First-principles data

* O vacancy holding one H in amorphous Ga-Zn oxide (Ga:Zn = 5:1), charge 0, with H bonded to Ga at 1.52 Å, and 2.62 Å from the nearest O: r2SCAN (remark: a learned potential made the glass) Bader charge of H -0.32 e
* an O vacancy holding one H in amorphous InGaZnO4, charge 0, with H bonded to Zn at 1.65 Å, Zn at 1.82 Å, and 2.68 Å from the nearest O: r2SCAN (remark: a learned potential made the glass) Bader charge of H -0.45 e